Calculated properties

1. delta-WN (P-6m2), +3% biaxial strain in the (0001) plane: GGA-PBE DOS near EF (about ±0.2 eV) 0.524 states/eV per atom, mean Fermi velocity ⟨vF⟩ 6.748 10⁵ m/s, strain energy 33.34 meV atom⁻¹, mean in-plane stress σ∥ (positive = tensile) 17.32 GPa
2. monoclinic Ru2PtNiAl4 (Pm, #6): GGA-PBEsol DOS near EF (about ±0.2 eV) 0.569 states/eV per atom
3. TaSe2, 2D sheet: GGA-PBE DOS near EF (about ±0.2 eV) 0.595 states/eV per atom, in-plane ⟨Y2D⟩ 76.70 N/m
4. Ta2Nb2TiC5 (Cm), -2.4% biaxial strain in the (010) plane: GGA-PBE DOS near EF (about ±0.2 eV) 0.310 states/eV per atom, strain energy 26.98 meV atom⁻¹, mean in-plane stress σ∥ (positive = tensile) -16.59 GPa